{"compound": "NpTlSbO₆", "space_group": "Imma, no. 74", "method": "HSE06", "computed minimum direct energy gap [eV]": 3.03}
{"compound": "Sc₂I₂Cl", "space_group": "C2/m, no. 12", "method": "r²SCAN+rVV10", "effective mass of electrons [mₑ]": 2.50}
{"compound": "AgTlI₂", "space_group": "I4/mcm, no. 140", "method": "r²SCAN+rVV10", "ab-plane hole mass [mₑ]": 1.0, "m_h* (∥ c) [mₑ]": 0.62}
{"compound": "Hg₆TlSe₄Br₅", "space_group": "I4/m, no. 87", "method": "r²SCAN+rVV10", "electric field gradient V_zz at Tl [×10²¹ V/m²]": -2.41, "asymmetry parameter η of the Tl EFG tensor": 0.00, "electric field gradient V_zz at Se [×10²¹ V/m²]": -7.95, "asymmetry parameter η of the Se EFG tensor": 0.32}